Calculations on one Ar atom on free-standing monolayer 1H-MoSe2 with O in place of one Se of the upper face with rev-vdW-DF2 on r2SCAN+rVV10 geometries (remark: r2SCAN+rVV10 missed its lab check on the few such cases measured) yield an E_ads in the upper-side physisorption well (negative = bound) of -0.155 eV and an adsorption energy (in its physisorption well on the way out below, negative if bound) of -0.087 eV.